Simulation summary

- SnSi2O6 [C2, no. 5], -1.5% uniaxial strain along [100], other dimensions held: MACE-MPA-0 (machine-learned potential) elastic strain energy 0.622 meV/atom, stress along the uniaxial loading direction (positive for tension) -0.892 GPa
- ordered In0.75Ga0.25Se0.5S0.5 [P3m1, no. 156], +1.5% biaxial strain in the (0001) plane: rev-vdW-DF2 elastic strain energy 2.859 meV/atom, average in-plane stress (σxx + σyy)/2 (tensile > 0) 1.109 GPa
- HfSiC2 [Cm, no. 8], -3% biaxial strain in the (001) plane: DFT-LDA elastic strain energy 30.59 meV/atom, average in-plane stress (σxx + σyy)/2 (tensile > 0) -14.79 GPa
- B2PN, sheet, +1.6% uniaxial strain along a shortest lattice vector: PET-MAD-S 1.6 (machine-learned potential) elastic strain energy 3.881 meV/atom, 2D uniaxial stress σ (positive in tension) 2.287 N/m
- ordered Ga0.5Al0.5Sb0.75P0.25 [P3m1, no. 156], +3% biaxial strain in the (0001) plane, other dimensions held: PBE+D3(BJ) (remark: doubtful: it includes the strain energy of another functional's geometry) elastic strain energy 12.68 meV/atom
- barium iron sulfide BaFe2S4 [I4/m, no. 87], -1% uniaxial strain along [001]: AM05 elastic strain energy 1.110 meV/atom, stress along the uniaxial loading direction (positive for tension) -1.818 GPa
- BaSrTa2O6 [P4/mmm], -0.8% uniaxial strain along [100]: PET-MAD-S 1.6 (machine-learned potential) elastic strain energy 0.993 meV/atom, stress along the uniaxial loading direction (positive for tension) -2.976 GPa
- KH2PO3S [Cm, no. 8], +2% biaxial strain in the (100) plane: DFT (PBE) elastic strain energy 1.104 meV/atom, average in-plane stress (σxx + σyy)/2 (tensile > 0) 0.554 GPa
- ordered In0.5Ga0.25Al0.25Sb [R3m, no. 160], -1.5% uniaxial strain along [11-20]: DFT-LDA elastic strain energy 1.509 meV/atom, stress along the uniaxial loading direction (positive for tension) -1.069 GPa
- Al3V3N8 [P-6], +1.6% uniaxial strain along [1-100]: MACE-MPA-0 (machine-learned potential) elastic strain energy 1.059 meV/atom, stress along the uniaxial loading direction (positive for tension) 1.773 GPa
- ordered In0.375Al0.625N [P3m1, no. 156], +4.5% uniaxial strain along [0001], other dimensions held: PET-OMAD-S (machine-learned potential) elastic strain energy 24.32 meV/atom, stress along the uniaxial loading direction (positive for tension) 13.85 GPa
- ordered InAs0.8Sb0.2 [I-4m2, no. 119], +0.75% shear strain between [100] and [001]: PBE+D4 elastic strain energy 0.146 meV/atom, shear stress σs 0.232 GPa